DFT results

compound, case, functional, remark, result
"thermal ALD of IrSi on Si-terminated IrSi(011) (axes b < a < c) from IrCp(CO)2, then SiHCl3, then H2", "doses: 10 Pa for 2 s then 100 Pa for 10 s then 100 Pa for 10 s, with 5 s purges", a mean-field microkinetic model on optB88-vdW//rev-vdW-DF2 (worse than guessing on published processes), "this model missed its lab check; growth from the precursor alone may be false; the precursor already loosens a ligand as it lands; the model has no sink for the precursor's carbon, so any that stays limits growth; some by-products' volatility is assumed; self-limited growth, off the film's composition, with solid C favoured", net growth per cycle (GPC) of Ir at 300 °C 3.5 atoms/nm²; net growth per cycle (GPC) of Si at 300 °C 0.91 atoms/nm²; net growth per cycle (GPC) of Ir at 400 °C 9.8 atoms/nm²; net growth per cycle (GPC) of Si at 400 °C 1.7 atoms/nm²
Ir growth on the Ir(111) surface by thermal ALD with CpIr(CO)2/O₂/H₂ cycles, "doses: 10 Pa for 2 s then 100 Pa for 10 s then 100 Pa for 10 s, with 5 s purges", a mean-field microkinetic model on rev-vdW-DF2 (worse than guessing on published processes), "this model missed its lab check; the precursor already loosens a ligand as it lands; the model has no sink for the precursor's carbon, so any that stays limits growth; etching; that may be false, as this functional puts deposition too far uphill; the outcome rests on a by-product's vapour pressure, which is very unsure; etching may be this functional's error", net growth per cycle (GPC) of Ir at 400 °C -2.7 atoms/nm²